Relaxed structures from a DFT study of these cases:
- an O vacancy with added 2 H near the interface of Al2O3 on As-terminated In0.5Ga0.5As(001)
- an O vacancy near the interface of Al2O3 on As-terminated In0.5Ga0.5As(001)

They can include metastable forms and reference structures, such as a clean host or a free molecule. Learned potentials proposed many of the starting structures, and made any amorphous part.

A periodic cell (Al58As56Ga24H6In24O80, charge +2), relaxed in r2SCAN:
248
Lattice="11.849 0 0 0 11.7451 0 -0.5169 -0.4714 31.2563" pbc="T T T"
As 0.941 0.707 0.227
As 4.133 4.675 0.181
As 7.954 2.081 0.253
As 8.125 7.724 0.258
As 10.632 4.759 0.38
H 5.241 5.691 0.415
As 0.646 6.439 0.49
As 3.486 9.321 0.63
As 9.616 9.673 0.654
In 11.794 2.703 1.577
In 5.799 8.684 1.57
Ga 2.65 11.417 1.615
In 5.718 2.883 1.695
Ga 9.004 5.874 1.843
Ga 8.531 11.708 1.761
Ga 2.614 5.652 1.897
In 11.693 8.542 1.899
As 4.11 1.235 3.027
As 10.091 1.325 3.134
As 7.388 4.355 3.123
As 4.187 7.126 3.181
As 7.273 10.107 3.231
As 1.422 4.048 3.305
As 1.4 10.064 3.313
As 10.136 7.202 3.515
Ga 8.687 2.758 4.591
Ga 2.848 2.643 4.684
In 5.71 5.643 4.699
Ga 2.812 8.561 4.681
In 11.586 11.534 4.682
In 5.66 11.583 4.653
In 11.72 5.566 4.784
Ga 8.661 8.657 4.782
As 1.434 1.196 6.145
As 7.337 1.265 6.099
As 4.182 4.106 6.179
As 10.041 4.134 6.178
As 1.47 7.089 6.182
As 7.309 7.116 6.184
As 4.14 10.057 6.163
As 10.056 10.075 6.223
In 11.687 2.671 7.611
Ga 2.805 5.592 7.609
Ga 8.694 5.633 7.627
In 5.735 8.589 7.645
In 11.685 8.55 7.632
Ga 2.768 11.479 7.642
Ga 8.68 11.545 7.609
In 5.769 2.658 7.659
As 4.16 1.18 9.132
As 10.085 1.199 9.084
As 1.434 4.144 9.095
As 7.356 4.146 9.125
As 4.165 7.048 9.078
As 10.078 7.08 9.119
As 1.434 9.999 9.137
As 7.351 10.059 9.103
Ga 8.734 2.647 10.535
Ga 2.823 8.489 10.546
Ga 2.791 2.673 10.555
In 5.717 5.582 10.576
In 11.667 5.577 10.574
Ga 8.711 8.579 10.552
In 5.751 11.454 10.618
In 11.668 11.483 10.569
As 1.427 1.218 12.028
As 10.093 4.049 12.042
As 1.482 7.005 12.031
As 7.305 7.099 12.008
As 7.375 1.21 12.058
As 4.171 4.085 12.096
As 4.206 9.892 12.058
As 10.089 10.014 12.073
Ga 8.646 5.551 13.33
In -0.063 8.544 13.435
Ga 2.829 11.437 13.369
Ga 8.727 11.505 13.527
In -0.146 2.638 13.582
In 5.782 2.618 13.578
Ga 2.801 5.54 13.552
In 5.772 8.457 13.646
As 10.137 6.889 14.722
As 4.191 1.019 14.913
As 1.448 10.112 14.895
As 7.32 4.256 15.013
As 10.09 1.193 15.105
As 1.487 4.052 15.101
As 4.091 6.991 15.143
As 7.388 10.032 15.071
Ga 9.21 8.693 15.966
Ga 2.722 2.295 16.441
Ga 8.657 2.753 16.397
In -0.183 5.584 16.395
Ga 2.819 8.727 16.419
In -0.097 -0.247 16.583
In 5.516 5.333 16.626
In 5.564 11.283 16.627
As 0.736 7.791 17.522
H 8.415 0.247 17.805
As 7.293 1.261 17.799
As 10.67 9.325 17.799
As 1.972 0.514 17.886
As 4.401 3.298 17.893
As 10.072 4.334 18.064
As 4.162 9.726 18.21
As 6.72 6.292 18.822
H 0.973 7.549 18.999
Al 2.831 4.082 19.42
H 9.995 8.071 19.364
Al 5.807 8.452 19.414
Al 8.974 5.929 19.515
O 9.596 -0.249 19.745
O 1.241 4.798 19.743
Al -0.258 3.795 19.856
O 6.785 9.812 20.029
O -0.056 2.035 20.08
O 9.708 7.468 20.143
Al 1.54 1.169 20.154
Al 7.443 1.78 20.199
O 4.578 0.604 20.281
Al 10.36 1.065 20.508
Al 4.487 2.259 20.539
O 9.109 2.368 20.526
O 3.639 5.322 20.484
Al 8.282 10.687 20.5
O 2.627 2.638 20.635
O 6.18 2.949 20.664
Al 5.598 11.074 20.733
Al 5.242 6.031 20.774
H 7.671 4.756 20.925
Al 1.973 5.971 21.025
O 5.096 7.783 21.003
O 7.176 0.241 21.072
O 8.533 5.06 21.288
O 1.204 0.016 21.394
O 2.485 7.622 21.409
O 10.961 4.105 21.527
O 0.247 6.538 21.696
Al 10.041 8.298 21.706
O 9.131 9.848 21.821
O -0.227 9.068 21.929
Al 9.318 3.369 21.997
Al 3.869 8.595 22.082
O 4.678 10.25 22.05
O 6.191 5.327 22.203
O 10.468 0.775 22.283
O 4.365 2.878 22.341
Al 6.093 3.47 22.418
O 1.879 4.862 22.46
Al 1.06 7.944 22.474
Al 0.749 10.528 22.461
Al 0.097 5.077 22.645
O 7.762 2.738 22.657
Al 2.653 3.297 22.666
Al 7.778 6.07 22.872
O 9.208 7.204 22.862
O 2.076 9.476 23.013
Al 9.745 10.887 23.177
O 1.179 2.531 23.277
Al 11.392 1.864 23.363
O 10.104 3.083 23.638
Al 4.785 11.137 23.619
O 5.865 0.92 23.696
O 4.048 7.832 23.73
O 11.428 10.823 23.845
O 8.478 0.092 23.962
Al 7.48 1.553 23.96
O 3.522 0.645 24.134
O 6.007 3.346 24.238
O 7.044 7.198 24.167
O 1.177 7.468 24.174
O 8.261 4.97 24.273
O 11.39 5.28 24.326
Al 4.611 2.084 24.44
O 9.059 9.499 24.448
O 6.139 10.176 24.378
O 3.192 3.401 24.567
Al 8.791 7.784 24.569
Al 2.595 8.67 24.649
Al 5.352 7.302 24.779
Al 9.91 4.389 24.882
O 3.777 10.086 24.875
O -0.03 1.474 25.035
Al 7.744 10.532 24.954
Al 6.649 4.719 25.111
Al 1.519 2.492 25.196
O 5.102 5.6 25.268
Al -0.133 -0.213 25.443
Al 0.781 6.169 25.354
Al 3.024 -0.187 25.699
O 7.869 1.755 25.756
Al 3.574 4.712 25.791
O 2.458 6.004 25.926
O 9.572 7.048 25.9
O 1.372 10.806 25.929
Al 5.343 9.964 26.006
O 4.938 2.093 26.245
O 0.971 3.796 26.214
O 2.449 1.41 26.286
O 5.337 8.2 26.305
O 9.815 3.539 26.418
O 2.275 8.529 26.39
O 10.282 0.107 26.474
Al 9.5 1.744 26.585
O 7.156 10.319 26.588
O 6.834 4.165 26.735
Al 6.553 2.398 26.776
O 0.273 6.805 26.925
O 4.442 11.233 26.884
Al 10.54 7.644 27.247
O 11.141 9.337 27.256
O 3.49 3.943 27.434
Al 1.139 9.635 27.376
Al 2.131 7.052 27.514
Al 3.493 2.125 27.551
Al 1.107 3.74 27.961
Al 5.201 7.699 28.039
Al 10.621 10.905 28.001
O 3.837 6.6 28.246
O 9.368 1.998 28.349
Al 9.686 3.773 28.31
Al 6.755 4.931 28.334
O 8.458 8.511 28.324
Al 7.716 10.066 28.262
O 0.468 11.226 28.347
O 6.894 2.08 28.434
O 6.593 6.667 28.396
O 1.848 2.214 28.62
O 11.351 4.178 28.647
O 8.459 4.982 28.748
O 1.681 5.385 28.681
O 1.744 8.515 28.701
O 9.055 11.172 28.743
Al 4.752 11.288 28.658
O 10.334 6.818 28.832
O 4.697 9.237 28.768
O 4.453 1.413 28.9
Al 3.626 4.962 28.974
O 6.553 11.219 28.998
Al 8.446 6.919 29.104
Al 7.987 0.853 29.219
O 5.425 4.171 29.188
O 2.973 11.101 29.184
Al -0.088 5.804 29.328
Al 1.555 0.533 29.361
Al 3.059 9.336 29.599
Al 5.663 2.432 29.719
H 9.537 9.414 30.486

A periodic cell (Al58As56Ga24H6In24O80, charge +2), relaxed in r2SCAN:
248
Lattice="11.849 0 0 0 11.7451 0 -0.5169 -0.4714 31.2563" pbc="T T T"
As 0.94 0.691 0.22
As 4.121 4.65 0.187
As 7.954 2.067 0.296
As 8.111 7.688 0.268
As 10.614 4.716 0.384
H 5.228 5.659 0.448
As 0.634 6.395 0.528
As 3.47 9.283 0.629
As 9.598 9.639 0.67
In 11.778 2.663 1.586
In 5.781 8.648 1.573
Ga 2.633 11.38 1.614
In 5.692 2.853 1.705
Ga 8.982 5.837 1.843
Ga 8.514 11.675 1.771
Ga 2.605 5.606 1.915
In 11.669 8.506 1.913
As 4.089 1.197 3.026
As 10.075 1.288 3.14
As 7.366 4.322 3.127
As 4.17 7.09 3.186
As 7.252 10.071 3.233
As 1.404 4.005 3.312
As 1.381 10.03 3.312
As 10.113 7.158 3.519
Ga 8.665 2.722 4.588
In 5.636 11.545 4.649
Ga 2.826 2.597 4.685
In 5.687 5.605 4.702
Ga 2.79 8.523 4.679
In 11.564 11.492 4.684
In 11.699 5.523 4.782
Ga 8.635 8.615 4.777
As 1.41 1.154 6.142
As 7.312 1.227 6.09
As 4.157 4.064 6.174
As 10.017 4.095 6.173
As 1.445 7.049 6.173
As 7.286 7.078 6.181
As 4.115 10.02 6.156
As 10.028 10.031 6.217
In 5.742 2.614 7.65
In 11.659 2.629 7.601
Ga 2.777 5.549 7.598
Ga 8.669 5.592 7.618
In 11.654 8.502 7.621
In 5.708 8.551 7.633
Ga 2.74 11.436 7.633
Ga 8.647 11.501 7.596
As 4.129 1.138 9.118
As 10.056 1.15 9.063
As 1.403 4.102 9.081
As 7.333 4.101 9.107
As 4.14 7.006 9.057
As 10.044 7.039 9.112
As 1.405 9.951 9.116
As 7.312 10.024 9.093
Ga 2.762 2.632 10.538
Ga 8.699 2.588 10.511
In 5.695 5.541 10.548
Ga 2.792 8.441 10.519
Ga 8.672 8.543 10.537
In 11.638 11.434 10.543
In 11.627 5.526 10.559
In 5.705 11.408 10.613
As 1.396 1.164 12.002
As 7.332 1.166 12.04
As 10.053 3.985 12.013
As 1.452 6.959 11.995
As 7.264 7.066 11.986
As 4.15 9.848 12.048
As 4.153 4.044 12.061
As 10.05 9.984 12.05
Ga 8.6 5.495 13.283
In -0.097 8.502 13.383
Ga 2.775 11.391 13.369
Ga 2.781 5.498 13.505
Ga 8.682 11.466 13.509
In -0.187 2.565 13.551
In 5.747 2.581 13.563
In 5.715 8.411 13.626
As 10.159 6.786 14.63
As 4.175 0.956 14.892
As 1.361 10.067 14.899
As 1.505 3.958 15.018
As 7.259 4.244 14.975
As 7.358 9.971 15.044
As 9.998 1.195 15.103
As 4.017 6.963 15.115
Ga 9.158 8.553 15.848
In -0.154 5.448 16.314
Ga 2.706 2.231 16.41
Ga 8.644 2.856 16.429
Ga 2.778 8.718 16.412
In -0.17 -0.228 16.552
In 5.489 5.364 16.607
In 5.58 11.271 16.622
As 0.69 7.674 17.49
H 8.437 0.289 17.784
As 7.3 1.286 17.785
As 1.908 0.456 17.883
As 4.372 3.28 17.856
As 10.463 8.989 17.854
As 9.999 4.508 18.039
As 4.107 9.765 18.182
As 6.798 6.379 18.671
Al 9.255 6.81 18.802
H 0.918 7.386 18.96
Al 5.814 8.5 19.317
Al 2.788 4.076 19.367
O 9.602 -0.211 19.745
O 1.212 4.801 19.719
Al 11.519 3.863 19.832
O -0.092 2.086 20.02
O 6.799 9.842 19.985
Al 1.486 1.2 20.134
Al 7.453 1.811 20.187
O 4.572 0.568 20.254
O 3.622 5.366 20.34
Al 10.335 1.123 20.509
Al 4.461 2.223 20.503
O 9.098 2.436 20.533
Al 5.249 6.053 20.527
O 9.512 7.198 20.47
Al 8.31 10.693 20.504
O 2.617 2.64 20.604
O 6.137 2.926 20.638
Al 5.638 11.087 20.737
O 5.12 7.782 20.904
Al 1.984 5.991 20.983
O 7.198 0.261 21.067
H 9.016 5.803 21.12
O 1.198 0.061 21.394
O 2.532 7.63 21.412
O 10.976 4.111 21.535
O 8.54 5.148 21.738
O 0.305 6.546 21.688
Al 10.068 8.285 21.701
O 9.145 9.86 21.846
O -0.189 9.083 21.896
Al 9.275 3.473 22.003
Al 3.94 8.579 22.043
O 4.736 10.241 22.055
O 5.846 5.295 22.182
O 10.473 0.799 22.273
O 4.349 2.811 22.341
Al 6.085 3.405 22.374
O 1.931 4.864 22.418
Al 0.763 10.543 22.444
Al 1.094 7.963 22.461
Al 2.649 3.281 22.637
Al 0.133 5.085 22.631
O 7.747 2.752 22.657
H 5.167 5.542 22.836
O 2.094 9.498 23.02
Al 8.12 6.165 23.116
O 9.461 7.329 23.127
Al 9.758 10.93 23.177
O 1.172 2.564 23.28
Al 11.378 1.892 23.354
O 10.085 3.097 23.648
Al 4.814 11.14 23.624
O 5.884 0.937 23.706
O 4.137 7.839 23.707
O 11.45 10.852 23.833
O 8.498 0.159 23.961
Al 7.492 1.596 23.973
O 3.538 0.641 24.131
O 6.005 3.38 24.216
O 7.145 7.268 24.179
O 1.236 7.46 24.16
O 11.438 5.268 24.336
Al 4.613 2.091 24.426
O 6.177 10.209 24.411
O 8.315 4.987 24.465
O 3.21 3.421 24.563
Al 2.632 8.679 24.631
O 9.116 9.644 24.554
Al 8.906 7.949 24.719
Al 5.445 7.366 24.791
Al 9.983 4.348 24.929
O 3.813 10.09 24.883
O -0.028 1.501 25.031
Al 7.763 10.641 25.002
Al 1.523 2.514 25.194
Al 6.679 4.69 25.161
O 5.158 5.636 25.205
Al 0.83 6.173 25.349
Al -0.121 -0.189 25.434
Al 3.037 -0.177 25.694
O 7.873 1.766 25.79
Al 3.619 4.726 25.782
O 2.508 6.02 25.928
O 1.383 10.827 25.928
O 9.573 7.13 26.041
Al 5.367 9.994 26.033
O 4.951 2.086 26.234
O 0.993 3.819 26.225
O 2.46 1.429 26.275
O 5.387 8.226 26.327
O 2.304 8.549 26.377
O 10.309 0.123 26.499
O 9.864 3.519 26.468
Al 9.509 1.744 26.627
O 7.168 10.373 26.63
Al 6.548 2.376 26.821
O 6.79 4.145 26.783
O 0.326 6.813 26.924
O 4.439 11.246 26.904
Al 10.629 7.655 27.315
O 11.179 9.354 27.305
O 3.541 3.961 27.425
Al 1.174 9.662 27.375
Al 3.508 2.141 27.54
Al 2.171 7.077 27.507
Al 1.124 3.753 27.971
Al 10.653 10.927 28.031
Al 5.235 7.713 28.06
O 3.865 6.615 28.253
Al 7.723 10.096 28.305
O 9.378 2 28.393
Al 9.711 3.77 28.361
Al 6.77 4.926 28.372
O 6.613 6.661 28.402
O 8.428 8.54 28.414
O 0.506 11.254 28.351
O 6.907 2.095 28.481
O 1.875 2.231 28.621
O -0.47 4.185 28.676
O 1.711 5.387 28.698
O 1.78 8.535 28.692
Al 4.766 11.309 28.677
O 8.483 4.991 28.755
O 4.723 9.251 28.784
O 9.077 11.191 28.77
O 4.466 1.434 28.896
O 10.378 6.833 28.882
Al 3.643 4.973 28.979
O 6.562 11.247 29.037
Al 8.462 6.924 29.114
O 5.436 4.186 29.235
O 3.002 11.116 29.224
Al 8.006 0.869 29.262
Al 1.584 0.551 29.375
Al -0.053 5.798 29.376
Al 3.085 9.345 29.613
Al 5.659 2.443 29.755
H 9.522 9.383 30.503

A periodic cell (Al58As56Ga24H6In24O80, charge +2), relaxed in r2SCAN:
248
Lattice="11.849 0 0 0 11.7451 0 -0.5169 -0.4714 31.2563" pbc="T T T"
As 0.963 0.729 0.231
As 4.144 4.678 0.184
As 7.956 2.092 0.265
As 8.132 7.72 0.268
As 10.648 4.772 0.387
H 5.254 5.694 0.413
As 0.667 6.449 0.513
As 3.511 9.341 0.64
As 9.619 9.675 0.66
In 11.81 2.717 1.586
In 5.817 8.689 1.582
Ga 2.669 11.435 1.62
In 5.724 2.898 1.707
Ga 8.54 11.716 1.768
Ga 2.634 5.658 1.91
Ga 9.014 5.886 1.852
In 11.699 8.557 1.907
As 4.12 1.25 3.037
As 10.101 1.339 3.135
As 7.399 4.369 3.129
As 4.2 7.137 3.189
As 7.284 10.121 3.24
As 1.433 4.061 3.317
As 1.412 10.081 3.312
As 10.146 7.215 3.523
Ga 8.697 2.773 4.595
Ga 2.857 2.656 4.695
In 5.722 5.656 4.707
Ga 2.82 8.577 4.684
In 11.598 11.549 4.684
In 5.669 11.598 4.66
In 11.73 5.581 4.794
Ga 8.672 8.674 4.789
As 7.344 1.285 6.102
As 1.44 1.211 6.151
As 4.19 4.123 6.186
As 10.045 4.152 6.184
As 1.476 7.11 6.185
As 7.317 7.135 6.188
As 4.144 10.075 6.166
As 10.066 10.096 6.227
In 11.69 2.688 7.613
Ga 2.81 5.612 7.611
Ga 8.698 5.653 7.634
In 5.739 8.609 7.644
In 11.691 8.57 7.638
Ga 2.772 11.496 7.648
Ga 8.686 11.568 7.611
In 5.777 2.676 7.666
As 4.162 1.2 9.135
As 10.084 1.226 9.089
As 1.433 4.167 9.09
As 7.355 4.171 9.133
As 4.168 7.071 9.076
As 10.079 7.104 9.123
As 1.436 10.02 9.145
As 7.355 10.08 9.098
Ga 8.737 2.679 10.546
Ga 2.822 8.501 10.549
Ga 2.79 2.698 10.551
In 5.714 5.611 10.582
In 11.663 5.594 10.574
Ga 8.711 8.607 10.555
In 5.757 11.473 10.614
In 11.662 11.505 10.571
As 1.414 1.256 12.018
As 1.476 7.017 12.03
As 7.309 7.122 12.012
As 7.378 1.228 12.053
As 4.154 4.122 12.095
As 10.089 4.087 12.058
As 4.215 9.905 12.05
As 10.084 10.039 12.076
Ga 2.813 11.45 13.323
Ga 8.651 5.596 13.362
In -0.082 8.544 13.427
Ga 8.743 -0.198 13.537
In 5.795 2.668 13.546
In -0.148 2.674 13.594
Ga 2.768 5.551 13.571
In 5.772 8.47 13.65
As 4.147 1.091 14.836
As 10.13 6.936 14.77
As 1.426 10.142 14.844
As 7.328 4.264 15.019
As 10.093 1.24 15.116
As 4.081 6.997 15.14
As 7.404 10.045 15.064
As 1.436 4.097 15.158
Ga 9.251 8.761 16.039
Ga 2.772 8.747 16.349
Ga 2.68 2.285 16.423
Ga 8.704 2.824 16.454
In -0.258 5.614 16.5
In 5.601 11.433 16.487
In 5.475 5.283 16.599
In -0.158 11.444 16.562
As 0.716 7.846 17.558
H 8.435 0.235 17.74
As 7.33 1.267 17.775
As 1.931 0.485 17.85
As 4.386 3.24 17.879
As 10.646 9.378 17.907
As 4.203 9.847 18.059
As 9.957 4.391 18.157
Al 6.17 8.665 18.618
As 6.707 6.323 18.746
H 1.033 7.625 19.025
Al 2.775 4.044 19.36
O 1.185 4.745 19.698
O 9.539 -0.257 19.763
Al -0.308 3.738 19.838
Al 8.86 5.897 19.852
O 6.796 9.683 19.959
Al 1.523 1.119 20.131
O -0.077 1.975 20.062
Al 7.444 1.699 20.187
O 4.478 0.504 20.255
O 3.553 5.384 20.316
O 9.464 7.42 20.318
Al 10.328 1.041 20.527
Al 4.445 2.164 20.496
O 9.084 2.339 20.545
Al 5.155 6.052 20.539
Al 8.281 10.6 20.518
O 2.608 2.615 20.607
O 6.133 2.824 20.623
Al 5.533 10.971 20.63
O 7.102 0.134 21.008
Al 1.917 5.962 20.956
H 5.907 8.212 21.199
O 5.089 7.699 21.275
O 1.259 -0.02 21.4
O 2.484 7.59 21.421
O 10.969 4.038 21.526
O 8.491 5.078 21.52
O 0.252 6.498 21.684
Al 10.061 8.276 21.658
O -0.192 9.053 21.922
O 9.128 9.831 21.875
Al 9.237 3.437 21.969
O 4.694 10.193 22.044
O 5.809 5.206 22.125
Al 3.748 8.624 22.191
O 10.498 0.712 22.285
O 4.34 2.754 22.334
Al 6.083 3.337 22.349
O 1.907 4.831 22.392
Al 1.041 7.892 22.492
Al 0.768 10.499 22.461
O 7.735 2.668 22.639
Al 2.639 3.248 22.607
Al 0.111 5.023 22.62
H 5.176 5.46 22.821
Al 8.145 6.086 22.942
O 2.115 9.431 23.023
O 9.471 7.257 23.057
Al 9.772 10.867 23.203
Al 11.371 1.857 23.34
O 1.162 2.537 23.264
O 10.062 3.043 23.619
Al 4.815 11.118 23.61
O 5.886 0.896 23.725
O 4.052 7.803 23.791
O -0.381 10.794 23.863
O 8.498 0.091 23.97
Al 7.502 1.535 23.972
O 3.535 0.616 24.117
O 7.127 7.181 24.071
O 5.999 3.36 24.186
O 1.191 7.425 24.195
O 8.325 4.945 24.348
O 11.425 5.215 24.318
Al 4.606 2.074 24.408
O 6.159 10.138 24.381
O 3.199 3.409 24.541
O 9.099 9.552 24.541
Al 8.89 7.845 24.651
Al 2.604 8.622 24.698
Al 5.442 7.334 24.764
Al 9.964 4.308 24.888
O 3.792 10.066 24.884
O -0.029 1.483 25.023
Al 7.75 10.556 24.98
Al 6.693 4.684 25.096
Al 1.518 2.511 25.174
O 5.157 5.608 25.178
Al -0.11 -0.205 25.447
Al 0.821 6.083 25.371
Al 3.034 -0.19 25.688
O 7.877 1.75 25.769
Al 3.622 4.713 25.766
O 2.515 6.011 25.929
O 9.555 7.068 26.007
Al 5.35 9.963 26.019
O 1.388 10.81 25.954
O 4.943 2.093 26.217
O 0.991 3.841 26.193
O 2.455 1.425 26.253
O 5.403 8.192 26.307
O 9.857 3.499 26.438
O 2.286 8.53 26.426
O 10.308 0.101 26.491
Al 9.506 1.721 26.612
O 7.145 10.354 26.609
O 6.817 4.15 26.73
Al 6.549 2.381 26.783
O 0.309 6.769 26.928
O 4.445 11.242 26.882
Al 10.608 7.623 27.281
O 11.167 9.323 27.296
O 3.521 3.95 27.413
Al 1.159 9.646 27.41
Al 3.502 2.131 27.524
Al 2.155 7.046 27.53
Al 1.125 3.754 27.952
Al 5.234 7.694 28.046
Al 10.63 10.895 28.02
Al 9.708 3.761 28.327
Al 6.775 4.912 28.334
O 3.864 6.602 28.253
Al 7.702 10.086 28.287
O 9.375 1.991 28.375
O 6.9 2.086 28.441
O 6.611 6.645 28.398
O 8.41 8.531 28.393
O 0.477 11.228 28.366
O 1.858 2.22 28.593
O 11.374 4.179 28.651
O 8.479 4.971 28.741
O 1.708 5.379 28.689
O 1.76 8.508 28.726
O 9.057 11.181 28.748
Al 4.756 11.302 28.656
O 4.714 9.238 28.755
O 4.455 1.425 28.883
O 10.355 6.823 28.863
Al 3.651 4.958 28.971
O 6.548 11.241 29.022
Al 8.451 6.919 29.107
Al 7.995 0.864 29.238
O 5.436 4.17 29.193
O 2.983 11.101 29.182
Al 1.57 0.543 29.362
Al -0.072 5.794 29.362
Al 3.084 9.334 29.607
Al 5.662 2.431 29.726
H 9.539 9.412 30.49

A periodic cell (Al58As56Ga24H6In24O80, charge +2), relaxed in r2SCAN:
248
Lattice="11.849 0 0 0 11.7451 0 -0.5169 -0.4714 31.2563" pbc="T T T"
As 0.95 0.732 0.247
As 7.958 2.089 0.246
As 4.147 4.694 0.188
As 8.133 7.747 0.266
As 10.652 4.799 0.382
H 5.254 5.717 0.397
As 0.669 6.473 0.474
As 3.508 9.362 0.658
As 9.627 9.698 0.652
In 11.813 2.744 1.58
In 5.823 8.716 1.577
Ga 2.672 11.462 1.628
In 5.739 2.921 1.694
Ga 8.546 -0.007 1.76
Ga 2.631 5.69 1.894
Ga 9.027 5.912 1.851
In 11.72 8.579 1.882
As 4.133 1.281 3.035
As 10.107 1.364 3.132
As 7.41 4.392 3.124
As 4.206 7.161 3.184
As 7.292 10.146 3.238
As 1.44 4.091 3.31
As 1.416 10.102 3.315
As 10.163 7.251 3.514
Ga 8.71 2.801 4.591
Ga 2.871 2.691 4.688
In 5.734 5.684 4.699
Ga 2.832 8.602 4.68
In 5.682 11.629 4.656
In 11.607 11.58 4.679
In 11.742 5.615 4.786
Ga 8.687 8.705 4.783
As 1.455 1.242 6.146
As 7.358 1.314 6.102
As 4.204 4.154 6.186
As 10.06 4.183 6.18
As 1.489 7.138 6.187
As 7.332 7.164 6.183
As 4.158 10.104 6.163
As 10.078 10.129 6.228
In 11.71 2.723 7.607
Ga 2.828 5.644 7.61
Ga 8.716 5.687 7.628
In 5.758 8.641 7.639
In 11.708 8.605 7.634
Ga 2.79 11.529 7.643
Ga 8.703 11.603 7.611
In 5.796 2.71 7.662
As 4.181 1.235 9.135
As 10.103 1.264 9.089
As 1.454 4.198 9.093
As 7.377 4.204 9.131
As 4.187 7.104 9.077
As 10.098 7.138 9.122
As 1.456 10.053 9.145
As 7.372 10.113 9.098
Ga 8.763 2.721 10.547
Ga 2.841 8.534 10.548
Ga 2.816 2.736 10.552
In -0.162 5.632 10.571
In 5.738 5.643 10.578
Ga 8.73 8.642 10.553
In -0.164 11.544 10.565
In 5.778 11.509 10.613
As 1.437 1.296 12.018
As 1.505 7.042 12.04
As 7.328 7.155 12.013
As 7.4 1.271 12.05
As 10.113 4.134 12.067
As 4.182 4.16 12.105
As 4.232 9.942 12.05
As 10.111 10.073 12.07
Ga 2.833 11.49 13.322
Ga 8.676 5.645 13.372
In -0.062 8.572 13.422
Ga 8.77 -0.157 13.519
In -0.103 2.734 13.593
In 5.829 2.712 13.554
Ga 2.802 5.585 13.592
In 5.776 8.49 13.645
As 4.176 1.125 14.835
As 10.158 6.98 14.792
As 1.447 10.171 14.839
As 7.353 4.314 15.034
As 7.424 10.071 15.022
As 10.127 1.291 15.086
As 1.482 4.136 15.19
As 4.092 7.043 15.187
Ga 9.253 8.808 16.038
Ga 2.702 2.276 16.44
Ga 8.765 2.877 16.436
Ga 2.749 8.793 16.396
In 5.621 11.419 16.447
In -0.134 -0.25 16.527
In -0.214 5.669 16.522
In 5.516 5.337 16.64
H 8.455 0.229 17.529
As 0.681 7.934 17.619
As 7.366 1.268 17.68
As 1.977 0.451 17.836
As 4.4 3.271 17.912
As 10.61 9.479 17.911
As 4.282 9.841 18.082
As 10.05 4.375 18.152
Al 6.164 8.541 18.691
As 6.701 6.219 18.87
H 0.987 7.72 19.085
Al 2.836 4.077 19.441
O 1.24 4.763 19.733
H 6.357 3.419 19.753
Al 8.957 5.871 19.836
O 9.187 -0.03 19.869
Al -0.231 3.693 19.859
O -0.033 1.909 19.997
O 6.731 9.573 20.033
Al 1.583 1.069 20.13
Al 7.721 1.407 20.092
O 9.541 7.43 20.205
O 4.33 0.512 20.278
Al 4.434 2.169 20.468
O 9.168 2.365 20.541
O 6.298 2.765 20.476
O 3.632 5.354 20.463
Al 10.378 1.04 20.558
O 2.596 2.605 20.623
Al 8.129 10.539 20.602
Al 5.363 10.925 20.562
Al 5.24 6.017 20.811
O 6.919 0.077 21.002
Al 1.949 5.94 21.033
H 5.867 8.265 21.271
O 1.214 -0.094 21.353
O 2.44 7.594 21.429
O 5.078 7.71 21.371
O 8.674 5.037 21.453
O 11.088 3.901 21.567
Al 9.987 8.216 21.642
O 0.244 6.436 21.727
O 9.12 9.82 21.844
O -0.263 9.002 21.928
Al 9.276 3.42 21.973
O 4.596 10.193 22.034
O 4.447 2.885 22.184
O 6.196 5.258 22.166
Al 3.691 8.612 22.232
O 10.535 0.68 22.291
Al 6.148 3.46 22.406
Al 0.705 10.46 22.449
O 1.942 4.825 22.462
Al 0.983 7.868 22.505
O 7.731 2.637 22.603
Al 2.707 3.252 22.639
Al 0.143 4.959 22.663
Al 7.884 5.96 22.812
O 9.203 7.218 22.94
O 2.051 9.421 23.029
Al 9.742 10.793 23.229
Al 11.391 1.87 23.323
O 1.202 2.522 23.26
O 10.054 3.018 23.634
Al 4.781 11.118 23.593
O 5.872 0.88 23.754
O 3.949 7.789 23.83
O 8.467 0.049 23.945
O 11.427 10.723 23.874
Al 7.495 1.526 23.963
O 3.526 0.635 24.119
O 6.008 3.33 24.226
O 7.008 7.066 24.2
O 1.106 7.458 24.223
O 8.273 4.901 24.283
O 11.403 5.198 24.335
O 6.108 10.11 24.346
Al 4.642 2.044 24.501
O 3.235 3.357 24.527
O 9.018 9.465 24.492
Al 8.751 7.735 24.596
Al 2.533 8.639 24.713
Al 5.314 7.253 24.797
Al 9.9 4.325 24.87
O 3.746 10.069 24.867
Al 7.701 10.507 24.941
O -0.006 1.431 24.984
Al 6.64 4.747 25.082
Al 1.528 2.452 25.166
O 5.056 5.559 25.284
Al -0.127 -0.242 25.432
Al 0.743 6.129 25.382
Al 3.017 -0.209 25.695
O 7.881 1.733 25.756
Al 3.54 4.681 25.783
O 2.428 5.981 25.938
O 9.548 7.023 25.934
Al 5.312 9.933 25.992
O 1.369 10.784 25.955
O 1.001 3.756 26.2
O 2.463 1.394 26.274
O 4.952 2.074 26.277
O 5.322 8.176 26.314
O 9.834 3.504 26.423
O 2.251 8.508 26.442
O 10.303 0.1 26.475
Al 9.504 1.721 26.594
O 7.112 10.314 26.576
O 6.838 4.171 26.712
Al 6.574 2.408 26.768
O 4.425 11.207 26.88
O 0.249 6.762 26.968
Al 10.519 7.629 27.262
O 11.134 9.316 27.275
O 3.475 3.918 27.432
Al 1.127 9.621 27.422
Al 2.118 7.021 27.541
Al 3.489 2.102 27.559
Al 1.112 3.717 27.953
Al 5.192 7.683 28.048
Al 10.611 10.888 28
Al 7.692 10.06 28.245
Al 9.685 3.758 28.303
Al 6.752 4.916 28.32
O 3.831 6.583 28.257
O 8.433 8.505 28.324
O 9.368 1.981 28.358
O 6.896 2.077 28.427
O 6.585 6.65 28.411
O 0.452 11.202 28.377
O 1.843 2.187 28.615
O 11.352 4.166 28.635
O 8.453 4.962 28.749
O 1.684 5.358 28.685
O 1.729 8.487 28.744
O 9.037 11.162 28.722
Al 4.742 11.267 28.654
O 4.688 9.221 28.779
O 4.448 1.392 28.91
O 10.31 6.812 28.852
Al 3.628 4.94 28.97
O 6.542 11.212 28.997
Al 8.429 6.911 29.105
Al 7.981 0.844 29.212
O 5.419 4.152 29.174
O 2.959 11.081 29.178
Al -0.095 5.799 29.305
Al 1.548 0.517 29.369
Al 3.054 9.32 29.615
Al 5.664 2.416 29.709
H 9.529 9.439 30.478
